Calculated properties

The (V_O–C_O) defect complex in baddeleyite (zirconia) (ground-state structure at each charge state q) was studied in r²SCAN (remark: not checked against measurements), where its relaxation volume of the defect with charge -1, electron chemical potential at the VBM equals 7.2 Å^3 and its defect relaxation volume in charge state -1 at EF = E_CBM equals 7.0 Å^3.

Within r2SCAN+rVV10, the reaction O-H* + Hf(MeCp)2Me(OMe) → O-Hf(MeCp)2(OMe)* + CH4 (Hf(MeCp)2Me(OMe) = methoxo(methyl)bis(methylcyclopentadienyl)hafnium) at a full inhibitor layer of butylphosphonic acid (bound by BuPO3H2 + OH* → PC4H10O3* + H2O; 3.3 per nm²), less one molecule per cell, on amorphous HfO2 film surface with an areal OH density of 6.7/nm² (simulation cell cross-section 1.19 nm²) (remark: not checked against measurements; a product has no bond to the surface, and might desorb; a surface atom is drawn up, over an unknown barrier; one patch of a glass that a learned potential made; the separated products may be too high) is found to have a reaction energy between isolated reactants and isolated products of -1.86 eV.

Within B3LYP-D4/C-PCM, the intermediate in the aqueous oxidation of the Ge-Si bond of GeH3-SiH3 (a cluster model of SiGe) by HO2⁻ (3 further explicit waters, etchant at 1 mol/L, multistep oxidation; at this point: with the bond whole) is found to have a distance between the central Ge and the leaving Si of 2.566 Å.

Within ωB97M-V/SMD//B3LYP-D4, F⁻-induced Si–Si bond scission in the silicon model cluster SiH2(SiH3)–SiH3 in water (1 M etchant, 3 more waters treated explicitly, associative channel) (remark: this method missed its lab check; no saddle was found, so a constrained structure stands in for it) is found to have an electronic energy at the second saddle point (breaking Si···Si bond) with the separated reactants taken as zero of 41.8 kJ mol⁻¹.

Within HSEsol, the (Ga_Si–B_Si) defect complex in silicon-I (ground-state structure at each charge state q) (remark: the spin is unsure) is found to have a lowest principal elastic dipole moment at charge 0 (positive sign: defect expands the lattice) of -9.5 eV, an intermediate principal elastic dipole component, charge 0 (sign convention: positive = expansive) of -2.9 eV and a highest principal component of the elastic dipole tensor, P_max (charge state 0, positive for expansion of the host) of -2.9 eV.

the gas-phase reaction Sc(acnac)3 → Sc(acnac)2 + acnac (acnac: 4-methylamino-3-penten-2-onato) was studied in a collision-limit estimate on r2SCAN-D4//PBE0-D3(BJ) (remark: not checked against measurements; the functionals disagree widely), where its log10 k∞ (s⁻¹), upper bound, 200 °C equals -22.5, its log10 k∞ (s⁻¹), upper bound, 300 °C equals -14.8 and its log10 k∞ (s⁻¹), upper bound, 400 °C equals -9.4.

Within HSE06, interstitial hydrogen near the interface of SiO2 with Si0.75Ge0.25(001) pseudomorphically strained to Si (z = 6.8 Å into Si0.75Ge0.25 from interface 2, at charge +1 1 Ge and 1 Si neighbours, at charge -1 1 Si neighbours) (remark: one site in one model; a metastable level; its depth differs with its charge; this method missed its lab check) is found to have a thermodynamic charge transition level ε(0/-1) referenced to the Si0.75Ge0.25 valence band maximum of 0.29 eV, a distance below the Si0.75Ge0.25 CBM of the Fermi level at which charge states 0 and -1 have equal formation energy of 0.62 eV, a 0/-1 trap level above the valence band edge of amorphous SiO2 of 4.70 eV and a depth of the (0/-1) defect level below the conduction band edge of amorphous SiO2 of 2.77 eV.

Within LAK on r2SCAN geometries, a Ga atom (bonded to 4 O; 3.72 Å from the defect) at an O vacancy (charge 0; the missing O was bonded to 1 In, 1 Ga and 2 Zn; nearest metals Zn at 1.6 Å, Zn at 1.7 Å, In at 2.1 Å, Ga at 2.9 Å and Ga at 3.7 Å) in amorphous multicomponent oxide with In, Ga and Zn cations in a mole ratio of 1:1:2 (remark: such values missed their lab check; a learned potential made the glass; includes a lasting rearrangement of the glass) is found to have a ⁷¹Ga quadrupolar coupling constant C_Q of -21.3 MHz.

gaseous Si(iBu)F2⁺ (singlet, cation of: difluoro(isobutyl)silicon) was studied in ωB97X-D3(BJ), where its Si Hirshfeld charge equals 0.75 e, its Hirshfeld charge on the isobutyl ligand equals 0.49 e and its Hirshfeld (stockholder) charge of each F atom equals -0.12 e.

The etch step (*O)3SiF + HF(g) + HF(g) → (*O)2SiF2 + *OH + HF(g) (HF breaking the Si-O back bond, with a second HF as the proton's relay) on amorphous SiO2 with a free OH density of 1.4 nm⁻² (Si site with initial bond lengths Si-F 1.58 Å and Si-O 1.62, 1.64, 1.66 Å, breaking the 1.66 Å bond, 1.45 nm² cell) was studied in r2SCAN+rVV10 (remark: one patch of a glass that a learned potential made; one site of one small amorphous model; the surface is metastable, as it has a lower form), where its position of the slab's highest filled level prior to reaction, with the vacuum level set to zero equals -8.06 eV, its lowest unoccupied orbital energy of the initial slab on the absolute vacuum scale equals -2.30 eV and its transition-state shift in the cell's outward dipole moment, referenced to the surface before the step equals -0.10 e Å.

an interstitial O2 molecule in amorphous In-Ga oxide (In:Ga = 2:1) (at a site beside a void where it rests at charge 0 as a triplet O2 molecule, with O bonded to no metal, and O bonded to no metal) was studied in HISS (remark: a learned potential made the glass; not checked against measurements, and a related check on crystals missed; one site in one model; includes a lasting rearrangement of the glass), where its effective electron correlation energy (U) equals 0.00 eV.

Within HSE06 on r2SCAN geometries, an H atom (neighbours In at 1.82 Å (which has 4 O), In at 2.02 Å (4 O); nearest O at 2.48 and 2.56 Å) at interstitial H (charge -1; as H on metal; nearest metals In at 1.8 Å, In at 2.0 Å, Ga at 2.8 Å, Zn at 3.3 Å and Zn at 3.4 Å) in amorphous multicomponent oxide with In, Ga and Zn cations in a mole ratio of 4:2:3 (remark: such values missed their lab check, which had only other elements; a learned potential made the glass; usually not the lowest form at this charge; includes a lasting rearrangement of the glass) is found to have a NQCC C_Q for ²H of 0.060 MHz and a quadrupole asymmetry parameter η of 0.23.

An O atom (bonded to 1 In and 3 Zn; 3.68 Å from the defect) at interstitial H (charge +1; as a hydroxyl; nearest metals Zn at 2.4 Å, Zn at 2.4 Å, Zn at 2.5 Å, Zn at 2.9 Å and Zn at 2.9 Å) in indium zinc oxide (amorphous, 1 In per 3 Zn) was studied in r²SCAN (remark: not checked against measurements; a learned potential made the glass; without the cell's charged background, about 0.2 eV higher per unit of positive charge; with the core hole its sign may differ), where its initial-state O 1s core-level shift (CLS) from the mean O binding energy in the defect-free film equals -0.03 eV and its initial-state O 1s core-level binding energy shift relative to the same atom in the defect-free structure equals 0.04 eV.

wurtzite GaN with Li on 12.5% of the cation sites and P on 12.5% of the cation sites (stress-free, one quasi-random Ga36Li6P6N48 cell) was studied in HSE06 (remark: not checked against measurements), where its piezoelectrically stiffened longitudinal sound velocity along the c axis equals 7.50 km/s.

gaseous W(CO)2 (name: dicarbonyltungsten) was studied in r2SCAN-D4//ωB97X-D3(BJ) (remark: not checked against measurements; a ground state's spin is unsure), where its AIE equals 7.50 eV.

Interstitial Fe in beta-MoSi2 (P6222) was studied in HSE06 (remark: a lower state may be missing; a further charge may be stable; this method missed its lab check), where its highest stable charge q equals 0.00 e and its lowest stable net charge equals -2 e.